Calculated properties

* KAgCuF6 in C2/c: r2SCAN+rVV10 volume 14 Å³ per atom